Computed values

## Cu at the Σ5 (310)[001] symmetric tilt boundary in body-centred cubic Mo, occupying Mo lattice sites, 6.37 solutes per nm²
PBEsol + Landauer transport results
remark: the same calculation in r2SCAN missed its lab check on pure metals' clean boundaries; the solute changed the boundary's structure; may not be converged
ΔRA relative to the clean boundary: 0.266 fΩ m²
specific resistance: 0.904 fΩ m²
mean reflection coefficient for electrons: 53.3 %
Landauer G/A: 0.5902 ×10¹⁵ S/m²

## C solute at the (11-24)[1-100] STGB in hcp Ru, interstitial dopant, areal concentration 3.1×10¹⁸ m⁻²
r²SCAN + Landauer transport results
remark: this method missed its lab check on pure metals' clean boundaries; may not be converged
ΔRA relative to the clean boundary: -0.136 fΩ m²
specific resistance: 0.607 fΩ m²
mean reflection coefficient for electrons: 51.7 %
Landauer G/A: 0.8514 ×10¹⁵ S/m²